First-principles data

bixbyite In2O3 in Ia-3, Mg on In's site next to Zr on In's site, charge +1, spin 1/2, on the In site with 6 O at a mean 2.18 Å and the In site with 6 O at a mean 2.19 Å, about C1 symmetry, nucleus: In with 6 O at 2.13 to 2.19 Å, 2.19 Å from the atom with the most spin by PBEsol on HSE06 geometries (remark: the isotropic part lacks core polarization) => Fermi contact hyperfine parameter a of ¹¹⁵In -132 MHz, axial hyperfine parameter b for indium-115 (with A∥ = a + 2b) -2.21 MHz
zinc-blende InP in F-43m, In on P's site, charge +2, spin 1, about C3v symmetry, nucleus: In with 3 P at 2.52 to 2.55 Å and 1 In at 2.85 Å, 2.85 Å from the atom with the most spin, mean of 3 alike by PBEsol on HSE06 geometries (remark: the ground state is unsure; the isotropic part lacks core polarization) => Fermi contact hyperfine parameter a of ¹¹⁵In 98.2 MHz, axial hyperfine parameter b for indium-115 (with A∥ = a + 2b) 39.2 MHz